Computed values

[r2SCAN+rVV10//rev-vdW-DF2] *BHBr2 → *BHBr + *Br over Mo(321) (remark: not checked against measurements): reaction energy (each species adsorbed separately) = -1.19 eV
[transition-state theory on HSE06-D3(BJ)//r2SCAN+rVV10] Si(111) with a monolayer of H (one on each outermost Si atom), etch step (*Si)SiBr3 + H2O(g) → *SiH + SiBr3(OH)(g) (H2O breaking the last Si-Si back bond), 1.15 nm² supercell (remark: r2SCAN+rVV10 missed its lab check on barriers): log10 of the rate of crossing the barrier in s⁻¹ (from the gas at 1 Torr, per free site, 25 °C) = -26.6, log10 of the rate of crossing the barrier in s⁻¹ (from the gas at 1 Torr, per free site, 250 °C) = -14.3, log10 of the rate of crossing the barrier in s⁻¹ (from the gas at 1 Torr, per free site, 600 °C) = -7.5, log10 of the rate constant of crossing the barrier in s⁻¹ (from the adsorbed state, 25 °C) = -20.9, log10 of the rate constant of crossing the barrier in s⁻¹ (from the adsorbed state, 250 °C) = -7.5